| compound | symmetry | method | result |
|---|---|---|---|
| LiPbNp$_2$O$_8$ | C2/m, monoclinic | DFT-r2SCAN | sizes of spin moments (with spin-orbit coupling, Np) 0.39 μB; net spin moment (with spin-orbit coupling) 0.87 μB per formula unit |
| Hf$_3$NbMn$_8$ | P3m1, trigonal | DFT-r2SCAN | sizes of spin moments (with spin-orbit coupling, Hf) 0.20 μB; sizes of spin moments (with spin-orbit coupling, Nb) 0.48 μB |
| Fr$_2$NaCrH$_6$ | P$\bar{3}$m1, trigonal | DFT-r2SCAN | sizes of spin moments (with spin-orbit coupling, Cr) 2.17 μB |
| UAsS | P4/nmm, tetragonal | DFT-r2SCAN | sizes of spin moments (with spin-orbit coupling, U) 2.22 μB; net spin moment (with spin-orbit coupling) 2.51 μB per formula unit |
| Fe$_3$O(TeO$_3$)$_3$Cl | P2$_1$/c, monoclinic | r²SCAN+U | sizes of spin moments (with spin-orbit coupling, Fe) 3.96 μB |
| Sc$_6$Sn$_2$P | P$\bar{6}$2m, hexagonal | DFT-r2SCAN | sizes of spin moments (with spin-orbit coupling, Sc) 0.36 μB; net spin moment (with spin-orbit coupling) 4.03 μB per formula unit |
| Ca$_2$IrO$_4$ | P$\bar{6}$2m, hexagonal | DFT-r2SCAN | sizes of spin moments (with spin-orbit coupling, Ir) 0.40 μB; net spin moment (with spin-orbit coupling) 0.30 μB per formula unit |
| Ti$_2$VPtC | P4/mmm, tetragonal | DFT-r2SCAN | sizes of spin moments (with spin-orbit coupling, V) 0.97 μB |